DFT results

Within DFT (r2SCAN), NaTi2Ni3Sb3 [Imm2, #44] is found to have a net magnetic moment μ of 0.0 μB/atom.
Li10Sc3TeBr17 [I4/mcm, #140] was studied in DFT (r2SCAN), where its calculated smallest direct gap equals 2.41 eV.
Within hybrid DFT (HSE06), Lu2GeTe4 [Fd-3m, #227] is found to have a calculated energy band gap of 1.2 eV.
Within an independent-particle absorption spectrum (r²SCAN+rVV10, shifted to HSE06's gap), KSnBr3 [Cmcm, #63] is found to have a Δn at 589 nm of 0.168, a refractive index n (λ = 589 nm) of 2.26 and a calculated absorption onset relative to the band gap of 0.21 eV.
Within DFT (r2SCAN), YbRu2Si2 [I4/mmm, #139] is found to have a cell volume per atom of 17 Å³ per atom.
Within rev-vdW-DF2, PbIBr [P-6m2] is found to have a net magnetic moment μ of 0.0 μB/atom.
Within r²SCAN, static, by perturbation theory, RbAu(IO3)4 [P1, #1] is found to have a powder d_eff in the static limit of 10.40 pm/V and a static-limit second-order nonlinear coefficient d for identical polarisations at the optimum orientation of 19.69 pm/V.
TlAgCdSe2 [P63mc, #186] was studied in r²SCAN+rVV10, where its formation energy from the elements equals -0.4 eV/atom.